{"compound": "triclinic AuCoF6", "space_group": "P-1", "system": "free-standing 2D crystal, 2 layers", "method": "HSE12", "highest spin moment of any atom [μ_B]": 3.278}
{"compound": "tetragonal Cd4MnS5", "space_group": "I-4", "method": "DFT (r2SCAN)", "highest spin moment of any atom [μ_B]": 4.362}
{"compound": "rhombohedral KNbO3", "system": "scandium substitutional on niobium, 1 in 7", "method": "DFT (PBEsol)", "highest spin moment of any atom [μ_B]": 0.103}
{"compound": "(11-20) trigonal YIr2O6 surface", "space_group": "P-31m", "system": "7.8 Å film", "method": "hybrid DFT (HSE06)", "remark": "not the ground state; doubtful: the cells may differ in a second way, such as a distortion that only some of them made, so their differences needn't come from the stated change", "highest spin moment of any atom [μ_B]": 0.371}
{"compound": "monoclinic NiSiO3", "space_group": "C2/c", "method": "PBEsol+SOC", "highest spin moment of any atom [μ_B]": 1.610, "largest magnitude of the atomic orbital moment μ_L [μ_B]": 0.152}
{"compound": "rhombohedral Mn2FeTaO6", "space_group": "R3", "method": "LDA+U", "highest spin moment of any atom [μ_B]": 4.563}
{"compound": "monoclinic Fe2In3GaSe8", "space_group": "C2", "method": "hybrid DFT (HSE06)", "highest spin moment of any atom [μ_B]": 3.487}
{"compound": "β-Ge3N4", "system": "beryllium substitutional on germanium, 1 in 18", "method": "DFT (r2SCAN)", "highest spin moment of any atom [μ_B]": 0.573}